Simulation summary

r²SCAN+SOC run on O8SrV2Zr [P-3m1] finished: energy separation of the spin-split valence bands = 0.00 meV, valence-band spin-splitting constant = 0.00 eV Å, conduction-band spin splitting Δc = 0.00 meV, conduction-band spin-splitting constant α = 0.00 eV Å
r²SCAN+SOC run on Au2Ca6ClN3 [P-3m1] finished: energy separation of the spin-split valence bands = 0.00 meV, valence-band spin-splitting constant = 0.00 eV Å, conduction-band spin splitting Δc = 0.00 meV, conduction-band spin-splitting constant α = 0.00 eV Å
r²SCAN+SOC run on Cs3S3Si [C2/m] finished: energy separation of the spin-split valence bands = 0.00 meV, valence-band spin-splitting constant = 0.00 eV Å, conduction-band spin splitting Δc = 0.00 meV, conduction-band spin-splitting constant α = 0.00 eV Å
r²SCAN+SOC run on As6Ca10O24S [P-3] finished: energy separation of the spin-split valence bands = 0.00 meV, valence-band spin-splitting constant = 0.00 eV Å, conduction-band spin splitting Δc = 0.00 meV, conduction-band spin-splitting constant α = 0.00 eV Å
r²SCAN+SOC run on NaO6SbSr3 [R-3c] finished: energy separation of the spin-split valence bands = 0.00 meV, valence-band spin-splitting constant = 0.00 eV Å, conduction-band spin splitting Δc = 0.00 meV, conduction-band spin-splitting constant α = 0.00 eV Å
r²SCAN+SOC run on Ga3Ge2O14SbSr3 [P321] finished: energy separation of the spin-split valence bands = 14 meV, valence-band spin-splitting constant = 0.21 eV Å, conduction-band spin splitting Δc = 0.00 meV
r²SCAN+SOC run on Cd2F9PbTl3 [P-3m1] finished: energy separation of the spin-split valence bands = 0.00 meV, valence-band spin-splitting constant = 0.00 eV Å, conduction-band spin splitting Δc = 0.00 meV, conduction-band spin-splitting constant α = 0.00 eV Å
r²SCAN+SOC run on TlCd2InCl8 [C2/m] finished: energy separation of the spin-split valence bands = 0.00 meV, valence-band spin-splitting constant = 0.00 eV Å, conduction-band spin splitting Δc = 0.00 meV, conduction-band spin-splitting constant α = 0.00 eV Å